First-principles data

When an As substitutional on Se (As_Se) in zinc selenide (charge -1) is calculated with r2SCAN, the distance from As to Zn (the 4 nearest Zn) is 2.36 Å and the stretching force constant between As and Zn (the 4 nearest Zn) is 7.1 eV/Å².